compound  case  theory  remark  result
interstitial O near the interfaces of the HfO2/SiO2/Si(001) structure  1.6 Å into the amorphous HfO2 from interface 2, the first interface of SiO2 with HfO2, bonded to 4 Hf at charge -2, Fermi level at the VBM of Si, against O2 molecules  hybrid DFT (HSE06)  one site in one model; not checked against measurements  formation energy for a defect charge of -2 -2.26 eV
SiCH2CHCH2 adsorbed on Ni/Si-terminated NiSi(010) (axes b < a < c)  -  rev-vdW-DF2  this method missed its lab check  E_form (ref. CH4(g), SiH4(g), H2(g)) 1.19 eV
Ga vacancy near the interface of Si3N4 on the polar faces of Al0.25Ga0.75N  5.8 Å into the Al0.25Ga0.75N from interface 1, the metal face, (0001), of Al0.25Ga0.75N against Si3N4, at a site bonded to 4 N, Fermi level at the VBM of Al0.25Ga0.75N, against α-Ga  HISS  one site in one model; the defect moves or rebonds away from this site; a hybrid's energy for a metal is a doubtful reference; not checked against measurements  formation energy for a defect charge of +4 2.94 eV; formation energy for a defect charge of +3 3.58 eV; formation energy for a defect charge of +2 5.09 eV
Zr(C2H4)I3 on Al-terminated ZrAl3(110) with the ZrAl₃-type (D0₂₃) structure  -  optB88-vdW//rev-vdW-DF2  the same calculation in rev-vdW-DF2 missed its lab check  energy of formation from Zr(s), CH4(g), HI(g) and H2(g) -5.04 eV
Si on C's site near the interface of SiO2 on the polar faces of 4H-SiC (model 3)  3.8 Å into the 4H-SiC from interface 1, the Si face, (0001), of 4H-SiC against SiO2, at a site bonded to 4 Si, Fermi level at the VBM of 4H-SiC, against Si and graphite  hybrid DFT (HSE06)  one site in one model; not checked against measurements  formation energy for a defect charge of +2 3.89 eV; formation energy for a defect charge of +1 3.55 eV; formation energy for a defect charge of 0 3.83 eV
near-interface Al_Zr in an a-ZrO2/a-Al2O3 stack  2.7 Å into the amorphous ZrO2 from interface 1, at a site bonded to 8 O, Fermi level at the VBM of amorphous ZrO2, against fcc Al and hcp Zr  hybrid DFT (HSE06)  one site in one model; a hybrid's energy for a metal is a doubtful reference; not checked against measurements  formation energy for a defect charge of 0 4.48 eV
SiI3 at Ni-terminated Ni2Si(100) (δ phase, b < a < c axis convention) precovered by 13.4 Si per nm²  surface cell area 1.05 nm²  r2SCAN+rVV10//rev-vdW-DF2  the same calculation in rev-vdW-DF2 missed its lab check on clean surfaces; the surface itself rearranges  E_form (ref. HI(g), SiH4(g), H2(g)) -3.84 eV
H* on Cl-precovered, Al/Co-terminated CoAl(110) (7.7 Cl/nm²)  surface cell area 0.91 nm²  r2SCAN+rVV10//rev-vdW-DF2  the same calculation in rev-vdW-DF2 missed its lab check on clean surfaces; the slab's lower magnetic state isn't used  H2(g)-referenced formation energy -0.68 eV; ΔE_ads relative to the clean surface (positive = weaker adsorption) 0.18 eV
Ir(CH2CHCH) adsorbed on Si-terminated IrSi(011) (axes b < a < c) precovered with 2.5 Cl per nm²  surface cell area 1.57 nm²  rev-vdW-DF2  this method missed its lab check on clean surfaces  ΔEf (vs. Ir(s), CH4(g), H2(g)) 3.15 eV; ΔE_ads relative to the clean surface (positive = weaker adsorption) -0.08 eV
low-density a-InGaZnO4 (5.53 g/cm³) with interstitial O  relative to (1/2)O2 with EF at the CB minimum, site whose relaxed q = 0 state is a peroxy group, bonds in Å: first O to Ga 1.87 and Zn 1.95, second O to Zn 1.96 and 2.19  DFT (r2SCAN)  a learned potential made the glass; not checked against measurements, and a related check on crystals missed; one site in one model  energy of formation for charge state -2 -1.84 eV
SiBr3 adsorbed on the Si-terminated Mo5Si3(110) surface  -  RPBE//rev-vdW-DF2  the same calculation in rev-vdW-DF2 missed its lab check  E_form (ref. HBr(g), SiH4(g), H2(g)) -1.85 eV
SiH3SiH2 on CoSi2(111), Si-terminated, precovered with iPr-dad (0.7 nm⁻²)  1.49 nm² cell, iPr-dad: 1,4-diisopropyl-1,4-diazabutadiene  RPBE//rev-vdW-DF2  the same calculation in rev-vdW-DF2 missed its lab check on clean surfaces  energy of formation from SiH4(g) and H2(g) -0.31 eV
O vacancy near the interface of nitrided SiO2 on Si0.75Ge0.25(110) strained to Si  0.6 Å inside amorphous SiO2 from interface 1, site coordinated by 2 Si, Fermi level at the valence band maximum of Si0.75Ge0.25, relative to O2 molecules  DFT (r2SCAN)  one site in one model; not checked against measurements  formation energy for a defect charge of 0 4.35 eV
V_O near the a-HfO2/a-Al2O3 interface  distance to interface 1 = 4.1 Å, in a-Al2O3, Al coordination number 3, EF − E_VBM(a-HfO2) = 0, μ from the O2 molecule  HISS  one site in one model; a nearby site is lower; a lower state of another sort isn't counted; a lower structure may be missing; not checked against measurements  formation energy for a defect charge of +2 -2.08 eV
CHCHCCHCHCHC adsorbate on Rh(100)  -  RPBE//rev-vdW-DF2  the same calculation in rev-vdW-DF2 missed its lab check  energy of formation from CH4(g) and H2(g) 8.40 eV
V_O near the a-La2O3/a-HfO2 interface  1.2 Å from interface 1 in a-La2O3, coordinated by 1 Hf and 3 La, EF at the a-La2O3 VBM, chemical potential referenced to O2 molecules  HISS  one site in one model; not checked against measurements  formation energy for a defect charge of +1 2.74 eV; formation energy for a defect charge of 0 6.86 eV; formation energy for a defect charge of -1 11.75 eV; formation energy for a defect charge of -2 16.93 eV
interstitial H in amorphous In-Sn oxide (In:Sn = 9:1)  mean over 5 sites with 2 In + 1 Sn around the hydroxyl's O, Fermi level at the conduction band minimum, against ½H2  hybrid DFT (HSE06)  a learned potential made the glass; not checked against measurements  energy of formation for charge state +1 -1.30 eV
CF2C(O)O adsorbate on Ir(100)  -  RPBE//rev-vdW-DF2  the same calculation in rev-vdW-DF2 missed its lab check  formation energy relative to H2O(g), CH4(g), HF(g) and H2(g) 5.35 eV
cyclo[C(CH3)CH(Si)CHCHCH] adsorbed on Sc/Si-terminated ScSi(010) (axes c < a < b)  -  RPBE//rev-vdW-DF2  the same calculation in rev-vdW-DF2 missed its lab check; some starts fell apart, so it may be short-lived  E_form (ref. CH4(g), SiH4(g), H2(g)) 7.07 eV
V_O in amorphous In-Al-O (In:Al = 2:1 at. ratio)  averaged over sites, EF = CBM, ½O2 reference  HISS  a learned potential made the glass; not checked against measurements; some of its traps are shallow in r2SCAN, and may ionise in a larger cell  energy of formation for charge state 0 4.11 eV
CH3CH2CH surface species on tetragonal MoSi2(110) with Mo and Si in the outermost layer  -  rev-vdW-DF2  this method missed its lab check  energy of formation from CH4(g) and H2(g) 1.57 eV
SiH2Cl on Co/Si-terminated CoSi(100) in the presence of preadsorbed silicon (13.7 × 10¹⁴ atoms/cm²)  surface cell area 1.17 nm²  optB88-vdW//rev-vdW-DF2  the same calculation in rev-vdW-DF2 missed its lab check on clean surfaces  E_form (ref. SiH4(g), HCl(g), H2(g)) -1.68 eV; ΔE_ads relative to the clean surface (positive = weaker adsorption) 0.43 eV
additional H adatom on Al/Ni-terminated NiAl(110) already covered with 8.5 H per nm²  surface cell area 1.64 nm²  r2SCAN+rVV10//rev-vdW-DF2  the same calculation in rev-vdW-DF2 missed its lab check on clean surfaces  H2(g)-referenced formation energy -0.07 eV
N on O's site near the interface of amorphous Al2O3 on amorphous InGaZnO4  2.6 Å into the amorphous Al2O3 from interface 2, at a site bonded to 2 Al, Fermi level at the VBM of amorphous InGaZnO4, against N2 molecules and O2 molecules  hybrid DFT (HSE06)  one site in one model; not checked against measurements  formation energy for a defect charge of 0 5.23 eV; formation energy for a defect charge of -1 7.89 eV
interstitial H in amorphous In-Sc oxide (In:Sc = 5:1)  mean over sites, Fermi level at the conduction band minimum, against ½H2  DD-PBE0  a learned potential made the glass; not checked against measurements  energy of formation for charge state +1 -0.55 eV; formation energy of the defect with charge -1 (non-hydride configurations excluded at charge -1) 0.86 eV
CH2 on O/Ru(0001) at an O precoverage of 11.8 atoms/nm²  surface cell area 1.02 nm²  RPBE//rev-vdW-DF2  the same calculation in rev-vdW-DF2 missed its lab check on clean surfaces  energy of formation from CH4(g) and H2(g) 1.89 eV; ΔE_ads relative to the clean surface (positive = weaker adsorption) 0.94 eV
vacant O site near the interface of orthorhombic-phase Hf0.5Zr0.5O2(100) on amorphous Al2O3  3.9 Å into the amorphous Al2O3 from interface 2, at a site bonded to 3 Al, Fermi level at the VBM of orthorhombic Hf0.5Zr0.5O2, against O2 molecules  hybrid DFT (HSE06)  one site in one model; not checked against measurements  formation energy for a defect charge of +1 2.96 eV
O vacancy near the interface of amorphous SiO2 on single-layer MoS2  depth 5.5 Å in a-SiO2 from interface 2, 2-fold Si-coordinated site, EF = EV(1L-MoS2), O2 molecule as reference  HSE06+D3(BJ)  one site in one model; not converged with the cell's size; not checked against measurements  formation energy for a defect charge of +2 7.03 eV
V_As close to the interface of Al2O3 and As-terminated In0.5Ga0.5As(001)  6.8 Å into the In0.5Ga0.5As from interface 1, the upper As-terminated (001) face of In0.5Ga0.5As against Al2O3, at a site bonded to 2 Ga + 2 In, Fermi level at the VBM of In0.5Ga0.5As, against grey As  DFT (r2SCAN)  one site in one model; not checked against measurements  formation energy for a defect charge of +3 3.26 eV; formation energy for a defect charge of +2 3.04 eV; formation energy for a defect charge of +1 2.31 eV; formation energy for a defect charge of 0 2.80 eV; formation energy for a defect charge of -1 3.25 eV
adsorbed CH2CHCH2 on θ-CuAl2(101) with mixed Al/Cu termination  -  r2SCAN+rVV10//rev-vdW-DF2  the same calculation in rev-vdW-DF2 missed its lab check; the surface itself rearranges  energy of formation from CH4(g) and H2(g) 2.86 eV
SiHCl2* on Si-terminated RhSi(011) (MnP prototype, b < a < c) at a preadsorbed Rh coverage of 20.2 nm⁻²  surface cell area 1.58 nm²  r2SCAN+rVV10//rev-vdW-DF2  the same calculation in rev-vdW-DF2 missed its lab check on clean surfaces  E_form (ref. HCl(g), SiH4(g), H2(g)) -4.83 eV
one Cl atom replacing one O atom in amorphous In-Ga oxide (In:Ga atomic ratio 3:1)  O site initially coordinated by four In (2.15, 2.16, 2.17, 2.21 Å), Fermi level at the CBM, chemical potentials from ½Cl2 and ½O2  HISS  a learned potential made the glass; not checked against measurements; one site in one model; includes a lasting rearrangement of the glass  energy of formation for charge state +1 2.25 eV